At the DFT (r2SCAN) level, trigonal BaPb2S3 (space group P-3m1) shows a cell volume per atom of 28.7 A^3/atom.